| formula | symmetry | functional | result |
|---|---|---|---|
| PbYb2S4 | Pnma | r2SCAN+rVV10 | nearest-neighbour S–S distance 2.28 Å; minimum Yb–S interatomic distance 2.65 Å; minimum Pb–S interatomic distance 2.73 Å |
| GaRhCl6 | C2 | r2SCAN+rVV10 | m*e (∥ layers) 5.5 m₀; conduction-band density-of-states effective mass 9.5 m₀; effective density of states in the conduction band at room temperature 7.4e+20 per cm³; energy of the next conduction band above the lowest one 0.06 eV; mh* 3.0 m₀; hole eff. mass (in-plane) 3.0 m₀ |
| HgC4N2H4Cl2 | C2/m | r2SCAN+rVV10 | ΔHf -0.2 eV/atom |
| RaNbO3 | Pm-3m | DFT (r2SCAN) | Drude plasma frequency 4.53 eV; root mean square (RMS) electron velocity on the Fermi surface 6.58 ×10⁵ m/s; electrical resistivity times electron MFP 15.7 ×10⁻¹⁶ Ω m² |
| Ga2TeS2 | Cc | r2SCAN+rVV10 shifted to the HSE06 gap | refractive index at 589 nm in a direction 9° from the a axis 2.70; index of refraction along b at a wavelength of 589 nm 2.73; n(589 nm) nearly ⊥ ab 2.79 |
| Cs2TiI5 | I4mm | r2SCAN+U+rVV10 shifted to the HSE06 gap | ordinary index no at 589 nm (E ⊥ c) 1.98; n (E ∥ c, λ = 589 nm) 1.99 |
| Mg3Rh2ZnIn3 | P-62m | DFT (r2SCAN) | In NQCC (absolute value) 271 MHz; highest ν_NQR(In) 44.7 MHz |
| RbIrF5 | C2/c | hybrid DFT (HSE06) | calculated band gap Eg 2.5 eV |